First-principles data

When V2S5 (vanadium(V) sulfide) [I4/mmm] is calculated with r²SCAN, the density of states within about 0.2 eV of the Fermi level is 0.626 states/eV per atom.
When Al2O3 [Pna21] is calculated with LAK, the calculated band gap is 5.98 eV. When Al2O3 (phase not stated) is measured, the band gap is 9.0 eV (approximate).